[rev-vdW-DF2] WCl6 on the Si-terminated (112) surface of tetragonal WSi2 bearing 3.2 N(CH3)2 species per nm², simulation cell of 1.24 nm² in the surface plane (remark: this method missed its lab check on clean surfaces; it may split as it lands; an adsorbed state may be short-lived): adsorption energy difference from the bare surface (positive if weaker) = 0.13 eV
[r2SCAN+rVV10//rev-vdW-DF2] SiCl4 adsorbed at 5.7 CO nm⁻² precoverage on the Ni-terminated δ-Ni2Si(100) surface (axes b<a<c), simulation cell of 1.05 nm² in the surface plane (remark: the same calculation in rev-vdW-DF2 missed its lab check on clean surfaces; it binds differently on the clean surface): adsorption energy difference from the bare surface (positive if weaker) = 0.55 eV
[RPBE//rev-vdW-DF2] Ni(CH2CHCH) adsorbed on (110)-oriented, Al/Ni-terminated NiAl after prior adsorption of 6.4 Al(CH3) per nm², simulation cell of 0.94 nm² in the surface plane (remark: the same calculation in rev-vdW-DF2 missed its lab check on clean surfaces; the layer rearranges into a higher form than its reference, and a lower one may exist; an adsorbed state may be short-lived; it binds differently on the clean surface): adsorption energy difference from the bare surface (positive if weaker) = 1.04 eV
[RPBE//rev-vdW-DF2] RuH2(PF3)4 adsorbed on Ru(0001) precovered with 10.1 H per nm², 1.59 nm² cell (remark: the same calculation in rev-vdW-DF2 missed its lab check on clean surfaces; an adsorbed state may be short-lived; it may split as it lands; the search may have missed a lower arrangement of the layer; it binds differently on the clean surface): adsorption energy difference from the bare surface (positive if weaker) = -0.48 eV